DFT results

HSE06 run on Fe4MnPdPt4Ni2 in P4mm finished: electronic density of states near the Fermi level (within about 0.4 eV) = 0.358 states/eV per atom, spin polarization near the Fermi level = -39.34 %, max. atomic spin moment m_s = 4.237 μB
B1WC run on NaAuI6 in P-1 finished: atomic volume = 42.4 Å³ per atom
r2SCAN run on MgIr2Ga2 in P4/mbm, at 1.5 GPa finished: electronic density of states near the Fermi level (within about 0.2 eV) = 0.234 states/eV per atom
EAM (force field) run on Co5Pd in P4/mmm, +3% biaxial strain in the (110) plane, other dimensions held finished: E_strain = 23.53 meV atom⁻¹, mean biaxial stress (tension positive) = 9.900 GPa
r2SCAN+D3(BJ)-ATM run on C22H32Se4 in P-1 finished: atomic volume = 9.5 Å³ per atom
LDA run on Pd2AuAgSn4 in P-3m1, +1.5% uniaxial strain along [0001] finished: calculated bandgap energy = 0.00 eV
r2SCAN run on MgCdZn2O4 in I-42m finished: formation energy = -1.83 eV/atom
r2SCAN run on NiSi2 in C2/m finished: calculated bandgap energy = 0.00 eV